Calculated properties

formula, case, method, remark, ΔE_B(Mg 2p3/2) relative to the substrate line [eV], "Mg 2p3/2 XPS shift due to initial-state effects, measured from the substrate's own peak [eV]", relaxation contribution to the Mg 2p3/2 chemical shift with respect to the substrate peak [eV]
bare (100) face of MgO, "surface Mg atom (bonded to 5 O, and to Cl of the adsorbate; 0.1 Å above the adsorbate-free surface's top heavy atom; one of 2 alike) beside the adsorbed product of the step Si2Cl6 → SiCl3* + SiCl3* (SiCl3 = trichlorosilyl), coverage 0.71 × 10¹⁴ cm⁻²", r²SCAN ΔSCF on r²SCAN+rVV10 geometries, "its lab check passed, but had no case like this; the product may have lower forms", 0.55, 0.42, 0.13